Crystal	Case	Theory	Widest Cl–Ge–Cl angle [degrees]
gaseous Ge(CH2SiMe3)Cl3⁺	doublet, cation of: trichloro(trimethylsilylmethyl)germane	ωB97X-D3(BJ)	112